Relaxed structures from a DFT study of W at the coincidence interface of Rh(111) with bcc Ta(110)

They can include metastable forms and reference structures, such as a clean host or a free molecule. Learned potentials proposed many of the starting structures, and made any amorphous part.

A periodic cell (Rh83Ta40W), relaxed in r2SCAN with the first 22 atoms held:
124
Lattice="-4.0309 6.9817 0 -6.7181 -6.9817 0 -1.6862 0.5122 24.852" pbc="T T T"
Ta -6.962 -2.056 20.617
Ta -7.423 0.761 20.642
Ta -2.049 0.761 20.642
Ta -5.618 4.926 20.617
Ta -9.33 -3.496 20.652
Ta -9.821 -0.754 20.651
Ta -4.446 -0.754 20.651
Ta -10.343 2.073 20.652
Ta -4.969 2.073 20.652
Ta -7.986 3.486 20.652
Rh -5.959 -2.443 22.842
Rh -4.616 4.539 22.842
Rh -7.479 -4.71 22.873
Rh -8.701 -2.368 22.888
Rh -7.414 -0.171 22.936
Rh -8.74 2.199 22.877
Rh -3.366 2.199 22.877
Rh -6.136 2.272 22.873
Rh -7.358 4.614 22.888
Rh -6.07 6.811 22.936
Rh -10.134 -0.016 22.974
Rh -4.759 -0.016 22.974
Rh -7.061 -6.045 0.291
Rh -8.374 -3.717 0.292
Rh -5.698 -3.691 0.268
Rh -9.738 -1.387 0.298
Rh -7.084 -1.358 0.309
Rh -4.363 -1.386 0.3
Rh -1.706 -1.356 0.311
Rh -5.719 0.934 0.299
Rh -8.419 0.986 0.312
Rh -3.045 0.986 0.31
Rh -7.031 3.265 0.292
Rh -4.355 3.292 0.269
Rh -7.047 -4.473 2.476
Rh -8.399 -2.151 2.484
Rh -5.714 -2.151 2.483
Rh -3.023 -2.152 2.482
Rh -9.747 0.181 2.481
Rh -7.059 0.188 2.481
Rh -4.371 0.177 2.475
Rh -1.682 0.187 2.481
Rh -8.395 2.519 2.481
Rh -5.703 2.513 2.475
Rh -3.018 2.521 2.479
Rh -4.368 4.835 2.487
Rh -8.382 -0.584 4.649
Rh -3.032 -0.585 4.649
Rh -4.364 1.724 4.646
Rh -5.706 -5.248 4.671
Rh -7.055 -2.922 4.679
Rh -4.36 -2.919 4.681
Rh -5.709 -0.593 4.67
Rh -7.044 1.741 4.674
Rh -1.68 1.735 4.676
Rh -5.706 4.061 4.676
Rh -3.021 4.061 4.679
Rh -4.364 6.389 4.675
Rh -7.049 -6.011 6.865
Rh -8.395 -3.7 6.87
Rh -5.704 -3.702 6.873
Rh -9.749 -1.369 6.888
Rh -7.047 -1.372 6.859
Rh -4.353 -1.356 6.863
Rh -8.383 0.959 6.864
Rh -5.699 0.962 6.864
Rh -3.017 0.962 6.863
Rh -7.057 3.289 6.864
Rh -4.365 3.296 6.889
Rh -5.689 5.606 6.875
Rh -5.684 -2.169 9.036
Rh -7.031 0.146 9.035
Rh -1.62 0.142 9.039
Rh -9.737 0.197 9.049
Rh -4.355 0.206 9.048
W -4.343 4.809 9.034
Rh -7.073 -4.451 9.055
Rh -8.407 -2.119 9.059
Rh -2.99 -2.121 9.058
Rh -8.389 2.528 9.078
Rh -5.722 2.547 9.058
Rh -3.045 2.54 9.087
Rh -5.648 -0.657 11.214
Rh -4.297 6.325 11.23
Rh -9.651 -2.95 11.327
Rh -7.049 -2.877 11.332
Rh -4.279 -2.948 11.338
Rh -8.371 -0.51 11.275
Rh -2.99 -0.502 11.273
Rh -7.09 1.692 11.303
Rh -1.707 1.692 11.311
Rh -9.825 1.775 11.341
Rh -5.707 4.103 11.313
Rh -4.457 1.768 11.365
Ta -5.994 0.069 13.543
Ta -6.489 2.808 13.55
Ta -7.818 -4.17 13.552
Ta -5.463 -2.754 13.556
Ta -8.39 -1.447 13.566
Ta -3.011 -1.443 13.564
Ta -11.369 0.07 13.571
Ta -8.855 1.372 13.583
Ta -3.47 1.372 13.589
Ta -4.129 4.223 13.55
Ta -6.345 -4.88 15.946
Ta -9.332 -3.478 15.919
Ta -6.905 -2.094 15.926
Ta -9.866 -0.687 15.921
Ta -4.492 -0.686 15.917
Ta -7.428 0.705 15.929
Ta -2.052 0.705 15.937
Ta -5.005 2.102 15.941
Ta -7.988 3.505 15.922
Ta -5.562 4.889 15.929
Ta -7.823 -4.187 18.281
Ta -5.435 -2.786 18.26
Ta -8.385 -1.389 18.272
Ta -3.011 -1.389 18.274
Ta -11.324 0.004 18.289
Ta -5.95 0.006 18.286
Ta -8.905 1.409 18.281
Ta -3.531 1.411 18.278
Ta -6.48 2.795 18.28
Ta -4.091 4.196 18.26

A periodic cell (Rh83Ta40W), relaxed in r2SCAN with the first 22 atoms held:
124
Lattice="-4.0309 6.9817 0 -6.7181 -6.9817 0 -1.6862 0.5122 24.852" pbc="T T T"
Ta -6.962 -2.056 20.617
Ta -7.423 0.761 20.642
Ta -2.049 0.761 20.642
Ta -5.618 4.926 20.617
Ta -9.33 -3.496 20.652
Ta -9.821 -0.754 20.651
Ta -4.446 -0.754 20.651
Ta -10.343 2.073 20.652
Ta -4.969 2.073 20.652
Ta -7.986 3.486 20.652
Rh -5.959 -2.443 22.842
Rh -4.616 4.539 22.842
Rh -7.479 -4.71 22.873
Rh -8.701 -2.368 22.888
Rh -7.414 -0.171 22.936
Rh -8.74 2.199 22.877
Rh -3.366 2.199 22.877
Rh -6.136 2.272 22.873
Rh -7.358 4.614 22.888
Rh -6.07 6.811 22.936
Rh -10.134 -0.016 22.974
Rh -4.759 -0.016 22.974
Rh -7.069 -6.048 0.293
Rh -8.381 -3.72 0.294
Rh -5.706 -3.694 0.27
Rh -9.743 -1.39 0.294
Rh -7.089 -1.358 0.309
Rh -4.371 -1.39 0.295
Rh -1.714 -1.361 0.317
Rh -5.725 0.934 0.293
Rh -8.427 0.982 0.313
Rh -3.053 0.983 0.313
Rh -7.039 3.261 0.292
Rh -4.362 3.289 0.27
Rh -7.059 -4.476 2.482
Rh -8.407 -2.152 2.482
Rh -3.036 -2.151 2.482
Rh -5.726 -2.15 2.482
Rh -9.756 0.177 2.481
Rh -7.072 0.182 2.484
Rh -4.385 0.177 2.482
Rh -1.699 0.186 2.482
Rh -8.408 2.513 2.48
Rh -5.717 2.503 2.478
Rh -3.032 2.513 2.48
Rh -4.384 4.83 2.475
Rh -5.725 -5.25 4.671
Rh -7.068 -2.927 4.678
Rh -4.368 -2.918 4.654
Rh -8.415 -0.601 4.678
Rh -5.723 -0.601 4.676
Rh -3.031 -0.593 4.675
Rh -7.07 1.732 4.675
Rh -4.377 1.735 4.673
Rh -1.691 1.735 4.673
Rh -5.725 4.053 4.673
Rh -3.049 4.063 4.651
Rh -4.383 6.371 4.651
Rh -7.071 -6.014 6.878
Rh -8.401 -3.711 6.894
Rh -5.737 -3.72 6.883
Rh -9.756 -1.372 6.863
Rh -7.065 -1.37 6.863
Rh -4.377 -1.372 6.868
Rh -8.41 0.947 6.868
Rh -5.724 0.96 6.872
Rh -3.039 0.952 6.859
Rh -7.079 3.283 6.865
Rh -4.38 3.281 6.865
Rh -5.718 5.602 6.866
W -7.099 -4.451 9.047
Rh -5.722 -2.195 9.042
Rh -7.049 0.166 9.038
Rh -1.668 0.18 9.04
Rh -4.36 4.811 9.031
Rh -8.39 -2.16 9.057
Rh -3.053 -2.148 9.056
Rh -9.781 0.231 9.061
Rh -4.383 0.217 9.05
Rh -8.441 2.502 9.082
Rh -5.751 2.529 9.056
Rh -3.033 2.498 9.078
Rh -5.692 -0.654 11.224
Rh -4.348 6.317 11.236
Rh -4.311 -2.956 11.343
Rh -9.679 -2.95 11.336
Rh -7.073 -2.869 11.315
Rh -8.409 -0.514 11.262
Rh -3.043 -0.516 11.254
Rh -7.119 1.682 11.318
Rh -1.748 1.683 11.3
Rh -9.859 1.757 11.348
Rh -5.733 4.101 11.316
Rh -4.482 1.765 11.363
Ta -7.802 -4.162 13.546
Ta -6.467 2.823 13.548
Ta -5.451 -2.743 13.564
Ta -8.371 -1.434 13.566
Ta -2.992 -1.433 13.558
Ta -11.342 0.082 13.556
Ta -5.971 0.08 13.553
Ta -8.833 1.385 13.592
Ta -3.461 1.384 13.589
Ta -4.112 4.237 13.554
Ta -6.333 -4.873 15.942
Ta -9.317 -3.471 15.922
Ta -6.895 -2.084 15.927
Ta -9.849 -0.681 15.919
Ta -4.474 -0.68 15.916
Ta -7.415 0.715 15.933
Ta -2.041 0.713 15.933
Ta -4.989 2.11 15.941
Ta -7.976 3.511 15.925
Ta -5.552 4.896 15.924
Ta -7.817 -4.185 18.28
Ta -5.429 -2.78 18.261
Ta -8.379 -1.387 18.273
Ta -3.004 -1.386 18.272
Ta -11.318 0.008 18.287
Ta -5.943 0.009 18.287
Ta -8.899 1.415 18.28
Ta -3.525 1.413 18.279
Ta -6.472 2.798 18.281
Ta -4.085 4.201 18.259

A periodic cell (Rh83Ta40W), relaxed in r2SCAN with the first 22 atoms held:
124
Lattice="-4.0309 6.9817 0 -6.7181 -6.9817 0 -1.6862 0.5122 24.852" pbc="T T T"
Ta -6.962 -2.056 20.617
Ta -7.423 0.761 20.642
Ta -2.049 0.761 20.642
Ta -5.618 4.926 20.617
Ta -9.33 -3.496 20.652
Ta -9.821 -0.754 20.651
Ta -4.446 -0.754 20.651
Ta -10.343 2.073 20.652
Ta -4.969 2.073 20.652
Ta -7.986 3.486 20.652
Rh -5.959 -2.443 22.842
Rh -4.616 4.539 22.842
Rh -7.479 -4.71 22.873
Rh -8.701 -2.368 22.888
Rh -7.414 -0.171 22.936
Rh -8.74 2.199 22.877
Rh -3.366 2.199 22.877
Rh -6.136 2.272 22.873
Rh -7.358 4.614 22.888
Rh -6.07 6.811 22.936
Rh -10.134 -0.016 22.974
Rh -4.759 -0.016 22.974
Rh -7.066 -6.044 0.295
Rh -8.382 -3.718 0.299
Rh -5.703 -3.691 0.266
Rh -9.743 -1.387 0.297
Rh -7.086 -1.356 0.311
Rh -4.368 -1.388 0.296
Rh -1.711 -1.356 0.311
Rh -5.723 0.936 0.294
Rh -8.423 0.985 0.313
Rh -3.051 0.984 0.311
Rh -7.036 3.265 0.293
Rh -4.36 3.291 0.267
Rh -7.055 -4.475 2.47
Rh -8.406 -2.146 2.482
Rh -5.719 -2.146 2.48
Rh -3.031 -2.15 2.483
Rh -9.752 0.178 2.48
Rh -7.067 0.186 2.486
Rh -4.38 0.178 2.481
Rh -1.694 0.182 2.484
Rh -8.4 2.52 2.479
Rh -5.712 2.51 2.475
Rh -3.027 2.521 2.477
Rh -4.378 4.835 2.484
Rh -5.728 -5.239 4.647
Rh -4.362 1.745 4.647
Rh -7.063 -2.935 4.651
Rh -4.38 -2.923 4.682
Rh -8.402 -0.591 4.672
Rh -5.719 -0.592 4.673
Rh -3.033 -0.592 4.676
Rh -7.059 1.737 4.671
Rh -1.687 1.735 4.668
Rh -5.718 4.057 4.678
Rh -3.026 4.063 4.679
Rh -4.371 6.391 4.676
Rh -7.059 -6.008 6.859
Rh -8.411 -3.697 6.871
Rh -5.724 -3.704 6.863
Rh -9.747 -1.365 6.858
Rh -7.058 -1.354 6.879
Rh -4.366 -1.372 6.862
Rh -8.39 0.955 6.879
Rh -5.732 0.959 6.879
Rh -3.034 0.961 6.859
Rh -7.072 3.293 6.872
Rh -4.374 3.276 6.869
Rh -5.709 5.613 6.871
Rh -5.713 -2.136 9.027
Rh -9.749 0.199 9.046
W -7.036 0.172 9.036
Rh -1.662 0.172 9.036
Rh -4.337 4.827 9.038
Rh -7.083 -4.445 9.052
Rh -8.388 -2.1 9.05
Rh -3.025 -2.125 9.053
Rh -4.401 0.204 9.055
Rh -8.405 2.471 9.086
Rh -5.757 2.514 9.058
Rh -3.059 2.488 9.081
Rh -5.664 -0.652 11.228
Rh -4.336 6.329 11.226
Rh -9.673 -2.942 11.322
Rh -7.064 -2.868 11.333
Rh -4.293 -2.94 11.326
Rh -8.406 -0.506 11.255
Rh -3.018 -0.512 11.257
Rh -7.098 1.7 11.307
Rh -1.732 1.693 11.307
Rh -5.72 4.107 11.328
Rh -9.842 1.774 11.361
Rh -4.473 1.77 11.371
Ta -7.815 -4.169 13.549
Ta -5.463 -2.749 13.553
Ta -8.374 -1.448 13.569
Ta -3.006 -1.437 13.559
Ta -11.355 0.071 13.554
Ta -5.998 0.09 13.56
Ta -8.848 1.377 13.591
Ta -3.468 1.373 13.589
Ta -6.482 2.831 13.561
Ta -4.115 4.227 13.553
Ta -6.342 -4.879 15.947
Ta -9.325 -3.477 15.924
Ta -6.901 -2.092 15.926
Ta -9.857 -0.689 15.919
Ta -4.485 -0.683 15.916
Ta -7.425 0.709 15.94
Ta -2.046 0.708 15.933
Ta -4.999 2.106 15.947
Ta -7.985 3.509 15.924
Ta -5.557 4.89 15.925
Ta -7.821 -4.187 18.282
Ta -5.433 -2.784 18.259
Ta -8.382 -1.389 18.273
Ta -3.009 -1.387 18.271
Ta -11.322 0.004 18.288
Ta -5.946 0.006 18.289
Ta -8.903 1.41 18.282
Ta -3.529 1.411 18.281
Ta -6.478 2.795 18.282
Ta -4.089 4.197 18.261

A periodic cell (Rh83Ta40W), relaxed in r2SCAN with the first 22 atoms held:
124
Lattice="-4.0309 6.9817 0 -6.7181 -6.9817 0 -1.6862 0.5122 24.852" pbc="T T T"
Ta -6.962 -2.056 20.617
Ta -7.423 0.761 20.642
Ta -2.049 0.761 20.642
Ta -5.618 4.926 20.617
Ta -9.33 -3.496 20.652
Ta -9.821 -0.754 20.651
Ta -4.446 -0.754 20.651
Ta -10.343 2.073 20.652
Ta -4.969 2.073 20.652
Ta -7.986 3.486 20.652
Rh -5.959 -2.443 22.842
Rh -4.616 4.539 22.842
Rh -7.479 -4.71 22.873
Rh -8.701 -2.368 22.888
Rh -7.414 -0.171 22.936
Rh -8.74 2.199 22.877
Rh -3.366 2.199 22.877
Rh -6.136 2.272 22.873
Rh -7.358 4.614 22.888
Rh -6.07 6.811 22.936
Rh -10.134 -0.016 22.974
Rh -4.759 -0.016 22.974
Rh -7.059 -6.046 0.29
Rh -8.374 -3.717 0.294
Rh -5.697 -3.692 0.268
Rh -9.736 -1.389 0.297
Rh -7.081 -1.356 0.312
Rh -4.363 -1.39 0.295
Rh -1.705 -1.356 0.313
Rh -5.717 0.936 0.291
Rh -8.417 0.985 0.312
Rh -3.044 0.981 0.319
Rh -7.029 3.265 0.294
Rh -4.354 3.29 0.267
Rh -7.043 -4.471 2.475
Rh -3.023 -2.152 2.485
Rh -8.396 -2.148 2.488
Rh -5.712 -2.149 2.482
Rh -9.741 0.182 2.48
Rh -7.059 0.187 2.483
Rh -4.369 0.183 2.479
Rh -1.685 0.185 2.476
Rh -8.393 2.519 2.48
Rh -5.702 2.51 2.477
Rh -3.019 2.523 2.478
Rh -4.367 4.833 2.482
Rh -1.675 1.725 4.648
Rh -4.373 6.397 4.648
Rh -5.709 -5.247 4.674
Rh -7.052 -2.921 4.677
Rh -4.365 -2.921 4.68
Rh -8.391 -0.592 4.676
Rh -5.693 -0.582 4.65
Rh -3.018 -0.593 4.671
Rh -7.046 1.735 4.675
Rh -4.357 1.742 4.672
Rh -5.704 4.063 4.679
Rh -3.018 4.063 4.677
Rh -7.047 -6.016 6.858
Rh -8.401 -3.682 6.885
Rh -5.703 -3.71 6.869
Rh -9.718 -1.372 6.879
Rh -7.056 -1.38 6.884
Rh -4.358 -1.363 6.859
Rh -8.389 0.971 6.865
Rh -5.699 0.964 6.866
Rh -3.009 0.958 6.864
Rh -7.051 3.292 6.88
Rh -4.363 3.278 6.864
Rh -5.692 5.619 6.864
Rh -5.7 -2.164 9.036
W -8.38 -2.12 9.046
Rh -7.026 0.16 9.038
Rh -4.372 0.185 9.048
Rh -1.633 0.178 9.033
Rh -4.315 4.811 9.042
Rh -7.086 -4.412 9.06
Rh -3.008 -2.115 9.058
Rh -9.711 0.171 9.051
Rh -8.404 2.51 9.082
Rh -3.019 2.517 9.079
Rh -5.711 2.557 9.058
Rh -5.646 -0.654 11.237
Rh -4.3 6.334 11.234
Rh -9.658 -2.946 11.32
Rh -7.039 -2.869 11.32
Rh -4.282 -2.943 11.333
Rh -8.364 -0.493 11.26
Rh -2.992 -0.502 11.255
Rh -7.087 1.703 11.306
Rh -1.71 1.699 11.315
Rh -4.457 1.772 11.345
Rh -5.701 4.118 11.34
Rh -9.826 1.776 11.357
Ta -6.482 2.818 13.55
Ta -7.824 -4.175 13.558
Ta -5.457 -2.762 13.562
Ta -8.388 -1.463 13.56
Ta -3.019 -1.44 13.557
Ta -11.37 0.068 13.555
Ta -6.003 0.067 13.551
Ta -8.848 1.367 13.591
Ta -3.479 1.376 13.583
Ta -4.127 4.228 13.563
Ta -6.345 -4.882 15.946
Ta -9.333 -3.478 15.926
Ta -6.905 -2.096 15.925
Ta -9.862 -0.692 15.919
Ta -4.491 -0.689 15.918
Ta -7.427 0.704 15.935
Ta -2.055 0.707 15.933
Ta -5.004 2.102 15.942
Ta -7.987 3.504 15.923
Ta -5.566 4.889 15.925
Ta -7.823 -4.188 18.282
Ta -5.435 -2.785 18.26
Ta -8.385 -1.39 18.273
Ta -3.01 -1.39 18.271
Ta -11.324 0.004 18.288
Ta -5.949 0.004 18.287
Ta -8.906 1.408 18.281
Ta -3.532 1.41 18.281
Ta -6.48 2.792 18.281
Ta -4.092 4.197 18.26

A periodic cell (Rh83Ta40W), relaxed in r2SCAN with the first 22 atoms held:
124
Lattice="-4.0309 6.9817 0 -6.7181 -6.9817 0 -1.6862 0.5122 24.852" pbc="T T T"
Ta -6.962 -2.056 20.617
Ta -7.423 0.761 20.642
Ta -2.049 0.761 20.642
Ta -5.618 4.926 20.617
Ta -9.33 -3.496 20.652
Ta -9.821 -0.754 20.651
Ta -4.446 -0.754 20.651
Ta -10.343 2.073 20.652
Ta -4.969 2.073 20.652
Ta -7.986 3.486 20.652
Rh -5.959 -2.443 22.842
Rh -4.616 4.539 22.842
Rh -7.479 -4.71 22.873
Rh -8.701 -2.368 22.888
Rh -7.414 -0.171 22.936
Rh -8.74 2.199 22.877
Rh -3.366 2.199 22.877
Rh -6.136 2.272 22.873
Rh -7.358 4.614 22.888
Rh -6.07 6.811 22.936
Rh -10.134 -0.016 22.974
Rh -4.759 -0.016 22.974
Rh -7.067 -6.045 0.292
Rh -8.381 -3.716 0.295
Rh -5.706 -3.692 0.266
Rh -9.744 -1.386 0.297
Rh -7.088 -1.355 0.309
Rh -4.371 -1.388 0.302
Rh -1.713 -1.354 0.308
Rh -5.725 0.937 0.293
Rh -8.425 0.986 0.313
Rh -3.051 0.987 0.313
Rh -7.037 3.267 0.295
Rh -4.36 3.291 0.268
Rh -7.058 -4.473 2.476
Rh -8.409 -2.146 2.483
Rh -5.722 -2.143 2.48
Rh -3.034 -2.149 2.476
Rh -9.756 0.182 2.482
Rh -7.071 0.188 2.485
Rh -4.382 0.184 2.481
Rh -1.695 0.189 2.482
Rh -8.406 2.518 2.481
Rh -5.713 2.509 2.475
Rh -3.03 2.521 2.484
Rh -4.377 4.838 2.481
Rh -5.725 -5.242 4.672
Rh -7.054 -2.911 4.652
Rh -4.378 -2.92 4.675
Rh -8.408 -0.593 4.676
Rh -5.717 -0.587 4.676
Rh -3.036 -0.602 4.651
Rh -7.06 1.741 4.674
Rh -4.376 1.74 4.668
Rh -1.69 1.74 4.673
Rh -5.734 4.068 4.653
Rh -3.034 4.063 4.678
Rh -4.383 6.389 4.677
Rh -7.063 -6.022 6.862
Rh -8.43 -3.696 6.888
Rh -5.729 -3.702 6.862
Rh -9.751 -1.356 6.867
Rh -7.055 -1.37 6.862
Rh -4.371 -1.363 6.871
Rh -8.406 0.967 6.872
Rh -5.724 0.966 6.858
Rh -3.036 0.977 6.876
Rh -7.07 3.3 6.868
Rh -4.371 3.275 6.879
Rh -5.719 5.611 6.861
Rh -5.719 -2.187 9.035
Rh -9.762 0.207 9.049
Rh -7.029 0.19 9.038
Rh -1.685 0.209 9.037
Rh -4.338 4.783 9.043
Rh -7.111 -4.442 9.056
Rh -8.411 -2.126 9.053
Rh -3.025 -2.116 9.052
Rh -4.372 0.234 9.06
Rh -8.422 2.51 9.081
Rh -5.734 2.533 9.054
W -3.045 2.508 9.068
Rh -5.689 -0.658 11.219
Rh -4.337 6.334 11.218
Rh -9.683 -2.929 11.311
Rh -7.078 -2.877 11.338
Rh -4.304 -2.945 11.315
Rh -8.402 -0.503 11.261
Rh -3.025 -0.506 11.274
Rh -7.113 1.694 11.314
Rh -1.736 1.689 11.3
Rh -4.485 1.766 11.348
Rh -5.725 4.118 11.34
Rh -9.855 1.768 11.366
Ta -5.456 -2.755 13.549
Ta -5.979 0.071 13.549
Ta -7.811 -4.169 13.557
Ta -8.37 -1.444 13.561
Ta -3.001 -1.443 13.565
Ta -11.351 0.063 13.555
Ta -8.842 1.374 13.59
Ta -3.458 1.38 13.585
Ta -6.473 2.815 13.552
Ta -4.117 4.223 13.561
Ta -6.336 -4.88 15.946
Ta -9.324 -3.477 15.926
Ta -6.898 -2.094 15.926
Ta -9.852 -0.688 15.918
Ta -4.48 -0.688 15.916
Ta -7.418 0.707 15.932
Ta -2.045 0.706 15.931
Ta -4.992 2.102 15.944
Ta -7.981 3.505 15.923
Ta -5.553 4.888 15.925
Ta -7.819 -4.188 18.282
Ta -5.431 -2.784 18.26
Ta -8.381 -1.39 18.273
Ta -3.006 -1.388 18.271
Ta -11.319 0.005 18.287
Ta -5.944 0.005 18.287
Ta -8.901 1.411 18.28
Ta -3.527 1.41 18.28
Ta -6.475 2.795 18.281
Ta -4.087 4.197 18.261

A periodic cell (Rh83Ta40W), relaxed in r2SCAN with the first 22 atoms held:
124
Lattice="-4.0309 6.9817 0 -6.7181 -6.9817 0 -1.6862 0.5122 24.852" pbc="T T T"
Ta -6.962 -2.056 20.617
Ta -7.423 0.761 20.642
Ta -2.049 0.761 20.642
Ta -5.618 4.926 20.617
Ta -9.33 -3.496 20.652
Ta -9.821 -0.754 20.651
Ta -4.446 -0.754 20.651
Ta -10.343 2.073 20.652
Ta -4.969 2.073 20.652
Ta -7.986 3.486 20.652
Rh -5.959 -2.443 22.842
Rh -4.616 4.539 22.842
Rh -7.479 -4.71 22.873
Rh -8.701 -2.368 22.888
Rh -7.414 -0.171 22.936
Rh -8.74 2.199 22.877
Rh -3.366 2.199 22.877
Rh -6.136 2.272 22.873
Rh -7.358 4.614 22.888
Rh -6.07 6.811 22.936
Rh -10.134 -0.016 22.974
Rh -4.759 -0.016 22.974
Rh -7.07 -6.049 0.29
Rh -8.383 -3.719 0.293
Rh -5.709 -3.696 0.274
Rh -9.745 -1.39 0.298
Rh -7.09 -1.358 0.31
Rh -4.37 -1.391 0.297
Rh -1.714 -1.359 0.311
Rh -5.724 0.933 0.293
Rh -8.427 0.983 0.315
Rh -3.052 0.982 0.315
Rh -7.037 3.262 0.29
Rh -4.362 3.288 0.268
Rh -7.06 -4.475 2.475
Rh -8.412 -2.153 2.485
Rh -3.035 -2.152 2.482
Rh -5.726 -2.147 2.482
Rh -9.76 0.173 2.483
Rh -7.072 0.179 2.482
Rh -4.383 0.177 2.486
Rh -1.699 0.18 2.483
Rh -8.409 2.515 2.473
Rh -5.714 2.506 2.475
Rh -3.034 2.516 2.481
Rh -4.382 4.831 2.483
Rh -7.077 1.738 4.647
Rh -5.726 -5.251 4.667
Rh -7.065 -2.923 4.678
Rh -4.383 -2.94 4.655
Rh -8.408 -0.594 4.678
Rh -5.723 -0.595 4.672
Rh -3.038 -0.597 4.675
Rh -4.38 1.733 4.67
Rh -1.682 1.74 4.652
Rh -5.731 4.053 4.681
Rh -3.037 4.053 4.682
Rh -4.385 6.385 4.676
Rh -7.073 -6.02 6.858
Rh -8.419 -3.7 6.875
Rh -5.725 -3.713 6.868
Rh -9.75 -1.367 6.874
Rh -7.065 -1.378 6.857
Rh -4.38 -1.356 6.879
Rh -3.049 0.949 6.882
Rh -8.407 0.965 6.862
Rh -5.713 0.952 6.877
Rh -7.08 3.284 6.868
Rh -4.388 3.278 6.869
Rh -5.717 5.601 6.866
Rh -5.701 -2.166 9.031
Rh -7.031 0.16 9.037
W -4.393 0.196 9.049
Rh -1.685 0.173 9.036
Rh -4.364 4.805 9.037
Rh -7.111 -4.471 9.057
Rh -8.396 -2.108 9.057
Rh -3.05 -2.091 9.057
Rh -9.768 0.201 9.054
Rh -8.424 2.506 9.077
Rh -5.734 2.494 9.056
Rh -3.072 2.478 9.092
Rh -5.701 -0.654 11.219
Rh -4.35 6.323 11.227
Rh -9.68 -2.942 11.324
Rh -7.074 -2.875 11.324
Rh -4.302 -2.946 11.33
Rh -8.41 -0.506 11.268
Rh -3.03 -0.511 11.256
Rh -7.109 1.692 11.32
Rh -1.741 1.687 11.329
Rh -5.727 4.108 11.327
Rh -9.856 1.764 11.352
Rh -4.478 1.773 11.357
Ta -7.808 -4.161 13.552
Ta -5.448 -2.745 13.556
Ta -8.362 -1.432 13.564
Ta -2.987 -1.44 13.572
Ta -11.339 0.079 13.559
Ta -5.963 0.082 13.565
Ta -8.837 1.386 13.585
Ta -3.455 1.376 13.592
Ta -6.465 2.817 13.553
Ta -4.106 4.236 13.553
Ta -6.332 -4.874 15.946
Ta -9.319 -3.471 15.925
Ta -6.893 -2.087 15.927
Ta -9.846 -0.682 15.92
Ta -4.471 -0.684 15.92
Ta -7.414 0.712 15.933
Ta -2.038 0.714 15.935
Ta -4.989 2.107 15.946
Ta -7.975 3.511 15.927
Ta -5.548 4.895 15.927
Ta -7.817 -4.185 18.282
Ta -5.429 -2.782 18.262
Ta -8.378 -1.387 18.272
Ta -3.004 -1.386 18.273
Ta -11.316 0.008 18.289
Ta -5.942 0.008 18.288
Ta -8.899 1.413 18.281
Ta -3.525 1.414 18.281
Ta -6.474 2.797 18.282
Ta -4.085 4.2 18.262
